Simulation summary

Task: estimate the MS0 result for rhombohedral TiHfMg<sub>2</sub>O<sub>6</sub> (R3, #146).
Answer: mixing energy relative to MgTiO<sub>3</sub> and MgHfO<sub>3</sub> in the R-3 structure 2.292 meV/atom